Computed values

According to transition-state theory on rev-vdW-DF2//r2SCAN+rVV10 (no better than guessing on published processes), the initial uptake of tricarbonyl(1,3-cyclohexadiene)ruthenium with no inhibitor on bare Ru(0001) as against amorphous TiO2 with 4.1 × 10¹⁴ OH/cm² (at 10 Pa precursor) (remark: this method missed its lab check on sticking probabilities; first steps on ideal surfaces, not a film's selectivity; one patch of a glass that a learned potential made; the limits are for a further step that takes 1 s or no time; this approach missed its lab check on selectivity; uptake on Ru(0001) may be too high) has a lower limit of log10 of the uptake-rate ratio Ru(0001)/TiO2 at 150 °C of 7.6, a lower limit of log10 of the uptake-rate ratio Ru(0001)/TiO2 at 250 °C of 7.3, a lower limit of log10 of the uptake-rate ratio Ru(0001)/TiO2 at 350 °C of 7.1, a log10(uptake rate on Ru(0001) / uptake rate on TiO2) at 150 °C, upper limit of 11.5, a log10(uptake rate on Ru(0001) / uptake rate on TiO2) at 250 °C, upper limit of 13.0 and a log10(uptake rate on Ru(0001) / uptake rate on TiO2) at 350 °C, upper limit of 13.0.